Computed values

crystal & symmetry & method & remark & total magnetic moment per atom [Bohr magnetons per atom] \\
\hline
CoNi$_4$Si$_8$Zn$_2$ & I$\bar{4}$m2 & DFT (r2SCAN) & - & 0.00 \\
Ca$_3$F$_4$S$_8$Sb$_4$Sr & P1 & r²SCAN+rVV10 & - & 0.00 \\
cubic spinel zinc indate & - & hybrid DFT (HSE06) & - & 0.00 \\
B$_2$IrMo$_2$ & Pnnm & DFT (r2SCAN) & - & 0.00 \\
LaNO$_2$Si & P4/mmm & hybrid DFT (HSE06) & - & 0.00 \\
Ag3Sn2Ge3As6 & I-43m & DFT (r2SCAN) & - & 0.00 \\
O$_{12}$PbSnTi$_2$W$_2$ & C2 & DFT (r2SCAN) & - & 0.00 \\
La$_2$Mo$_2$O$_{12}$TlV & C2/c & DFT (PBEsol) & - & 0.00 \\
Na2PdH4 & I4/mmm & r²SCAN+rVV10 & - & 0.00 \\
Ca$_2$GaIn$_2$O$_8$Sc & Cm & hybrid DFT (HSE06) & - & 0.00 \\
B$_6$H$_{11}$N$_5$O$_7$ & P2$_1$ & HSE06+D3 & - & 0.00 \\
Cs4Ti3SiB4O16 & I-42m & DFT (r2SCAN) & - & 0.00 \\
LaAcO2Te & P3m1 & r²SCAN+rVV10 & - & 0.00 \\
La3CuAs2Te2 & Fdd2 & DFT (r2SCAN) & - & 0.00 \\
As$_{12}$CoFe$_{18}$Ho$_5$ & P$\bar{6}$2m & DFT (r2SCAN) & 4f moments left out & 0.00 \\
I$_2$Y & R3m & DFT (r2SCAN) & - & 0.00 \\
NaGa3N3H & P3m1 & hybrid DFT (HSE06) & - & 0.00 \\
Al$_2$GaZn & R$\bar{3}$m & r²SCAN+rVV10 & - & 0.00 \\
Nb2CuAl5 & P4/mmm & DFT (r2SCAN) & - & 0.00 \\
RbSbTe$_4$ & P$\bar{1}$ & r²SCAN+rVV10 & - & 0.00 \\
NiO$_6$Pr$_2$Zn & P2$_1$/c & DFT (r2SCAN) & 4f moments left out & 0.00 \\
Ga$_7$GeO$_{12}$ & R$\bar{3}$ & DFT (r2SCAN) & - & 0.00 \\
LiPt$_2$Y & Fm$\bar{3}$m & DFT (r2SCAN) & - & 0.00 \\
BaIn$_2$Se$_2$ & R$\bar{3}$m & rev-vdW-DF2 & - & 0.00 \\
Ti2Al3Ge & Amm2 & DFT (r2SCAN) & - & 0.00 \\
chalcopyrite BCuSe$_2$ & I$\bar{4}$2d & r²SCAN+rVV10 & - & 0.00 \\
SiO(SO3) & I-4 & r²SCAN+rVV10 & - & 0.00 \\
PdPo & P6$_3$/mmc & DFT (r2SCAN) & - & 0.00 \\
B$_2$Cu$_2$KS$_6$Sc & P$\bar{3}$ & HSEsol & - & 0.00 \\
indium selenide chloride & Pnnm & HSE06+D3 & - & 0.00 \\
Hf$_3$S$_{12}$Sn$_5$ & R$\bar{3}$m & r²SCAN+rVV10 & - & 0.00 \\
HLi$_7$N$_2$ & R$\bar{3}$m & r²SCAN+rVV10 & - & 0.00 \\